Simulation summary

Q: What does HSE06 give for magnesium beryllium zinc oxide (MgBeZn2O4) (space group I-42m, No. 121)?
A: The formation energy per atom is -2.11 eV/atom.

Task: estimate the HSE06 result for the Mg-Y-Pd-Au compound MgYPdAu (space group F-43m, No. 216).
Answer: volume per atom 19.9 Å³ per atom

Task: estimate the r2SCAN+rVV10 result for cesium rubidium tin oxide (CsRbSn2O3) (space group R-3m, No. 166) (pressurized to 1.5 GPa).
Answer: volume per atom 23.1 Å³ per atom

Q: What does PET-OMat-S (machine-learned potential) give for RuGa2 (space group Fddd) (at 4.5 GPa)?
A: The wavenumber of the lowest-lying optical phonon at the Brillouin zone centre (negative if imaginary) is 78.60 cm⁻¹.

Q: What does EAM (force field) give for the Ta-Mo compound TaMo5 (space group Cmmm, No. 65) (+2% biaxial (001) strain at constant perpendicular cell length) (remark: without LO-TO splitting)?
A: The highest Γ-point phonon frequency is 259 cm⁻¹.

Task: estimate the PBE0 result for Al5As2P2Sb (space group R3m, No. 160) (pressurized to 3 GPa).
Answer: volume per atom 22.2 Å³ per atom

Q: What does HSE06 give for YAgSe2 (space group C2/m)?
A: The calculated electronic band gap is 2.65 eV.

Q: What does r²SCAN give for AlAsIn4P4 (space group Imm2, No. 44) (+3% biaxial (010) strain at constant perpendicular cell length) (remark: without LO-TO splitting)?
A: The highest Γ-point phonon frequency is 373 cm⁻¹.

Task: estimate the PBEsol result for the Nb-Cu compound NbCu5 (space group Cmmm, No. 65).
Answer: volume per atom 12.5 Å³ per atom

Q: What does r²SCAN give for Sb3Se2 (space group R-3m, No. 166) (-2.4% biaxial strain parallel to (0001))?
A: The volume per atom is 28.0 Å³ per atom.

Q: What does r²SCAN give for the Mo-Cr compound MoCr7 (space group I4/mmm, No. 139) (-2% biaxial strain parallel to (001))?
A: The strain perpendicular to the (001) plane is 1.284 %.

Q: What does TM give for KScTeSe (space group P1) (remark: doubtful)?
A: The conduction-band effective mass is 0.65 m0.

Task: estimate the BEEF-vdW result for hafnium titanium phosphide (HfTiP) (space group P-62m, No. 189).
Answer: formation energy per atom -1.08 eV/atom

Q: What does PBEsol give for In2B3As2Sb3 (space group Imm2)?
A: The calculated electronic band gap is 0.00 eV.

Task: estimate the LDA result for the Mg-Au-In compound Mg4Au2In (space group R-3m, No. 166) (remark: doubtful: it includes the strain energy of another functional's geometry).
Answer: formation energy per atom -0.40 eV/atom

Q: What does PET-OMAD-S (machine-learned potential) give for lanthanum oxide (La4O) (space group Pm-3m, No. 221)?
A: The longitudinal sound velocity vl (polycrystalline) is 3.680 km/s, the polycrystalline shear wave velocity is 1.730 km/s and the θD from the mean sound velocity is 192.4 K.

As measured, unstrained In2S3 (β, tetragonal, spinel type, I41/amd) has a smallest direct gap of 2.03 eV.
Q: What does HSE06 give for ε-indium sulfide (+1% biaxial (10-10) strain at constant perpendicular cell length)?
A: The calculated lowest direct band-gap energy E_dir is 1.496 eV, the strain energy per atom is 2.466 meV per atom and the mean in-plane stress σ∥ (positive = tensile) is 1.747 GPa.

Q: What does MACE-MPA-0 (machine-learned potential) give for Ga2O3 (gallium oxide) (space group Pbcn, No. 60) (-0.5% biaxial strain parallel to (010))?
A: The wavenumber of the lowest-lying optical phonon at the Brillouin zone centre (negative if imaginary) is 131.8 cm⁻¹.

Q: What does r²SCAN give for calcium iron oxide (Ca3Fe2O5) (space group Immm, No. 71) (remark: doubtful: two programs disagree under PBEsol)?
A: The net magnetization is 0.70 μB per atom.

Task: estimate the HISS+SOC result for magnesium tungsten silicide (MgW2Si2) (space group P4/mbm, No. 127).
Answer: calculated electronic band gap 0.00 eV

Task: estimate the PBEsol result for the Co-Ga-Sn compound CoGaSn (space group F-43m, No. 216).
Answer: formation energy per atom -0.16 eV/atom

Q: What does PBEsol give for lead titanium fluoride (PbTiF6) (space group Fm-3m, No. 225)?
A: The conduction-band effective mass is 4.07 m0.

Task: estimate the HSE06 result for magnesium cadmium zinc oxide (Mg2CdZnO4) (space group Cm, No. 8) (-0.5% biaxial strain parallel to (001)).
Answer: calculated electronic band gap 2.97 eV

Q: What does LDA give for the Mg-Ru-Pd-In compound MgRuPdIn (space group F-43m, No. 216)?
A: The volume per atom is 15.2 Å³ per atom.